Computed values

r2SCAN gives BaAuInO4 (I4/mcm) a ΔE_f of -1.52 eV per atom. DD-r²SCANH predicts that sinhalite (MgAlBO₄) has an energy by which the lowest direct gap exceeds the band gap with the DD-r2SCANH functional of 0.07 eV. r²SCAN+rVV10 gives Cs5InTe4 (P-42m) a calculated smallest valence-to-conduction band separation at the same k-point of 0.95 eV. r2SCAN predicts that hexagonal Zr₃MoN₅ (P6₃/mcm, No. 193) (remark: the magnetic order is undecided) has a maximum on-site magnetic moment of 0.32 μ_B, a saturation magnetisation μ_0M_s of 0.00 T, a magnitude of the spin polarization at the Fermi level of 0.00 % and an energy of the lowest non-ferromagnetic order relative to the ferromagnetic state of -3 meV per magnetic atom. r²SCAN+rVV10 predicts that Ge2TaSe4 (P-3m1) has a ΔE_f of -0.51 eV per atom. r2SCAN gives orthorhombic Na₃GaAs₂ (Ibam, No. 72) a B_0 of 23 GPa. r²SCAN+U predicts that monoclinic Mg₁₃Cd₂Zn₃Ni₃O₂₁ (Cm, No. 8) (remark: the magnetic order is undecided) has a net magnetic moment μ of 0.14 μB per atom. r²SCAN+U+rVV10 predicts that orthorhombic Cs₃FeI₅ (Pma2, No. 28) (remark: the magnetic order is undecided) has a net magnetic moment μ of 0.22 μB per atom. r2SCAN predicts that the (1 1 0) surface of tetragonal GaAl₂V₃O₁₂ (I4̄, No. 82) (remark: may be polar) has a surface energy γ of 0.91 J/m². r²SCAN+rVV10 gives orthorhombic TlAgHgTe₂ (Pnma, No. 62) a ρ_calc of 8.60 g/cm³, a decomposition energy ΔE_d (compound minus competing phases) of 12 meV/atom and a crystal binding energy relative to isolated atoms of 2.46 eV per atom. r²SCAN+U predicts that Mn2FeMoO6 (P1) has a net magnetic moment μ of 0.60 μB per atom. r²SCAN+rVV10 gives Cu2Fe2WS5 (P1) a ΔE_f of -0.48 eV per atom.